When an La atom inserted into amorphous SiOCN containing 11% H (for q = +1, averaged over cells with only the lowest-energy site of each counted) is calculated with r²SCAN (remark: this method missed its lab check; the glass is a bond-switching model), the separation of the lanthanum atom from its closest neighbor is 2.27 Å.